DFT results

1. tetragonal Cr₂TaV₇W₂ in I4mm, #107: SevenNet-0 (machine-learned potential) average volume per atom 13.8 A^3/atom
2. monoclinic GePtTa in P2₁/m, #11: vdW-DF-cx average volume per atom 16.3 A^3/atom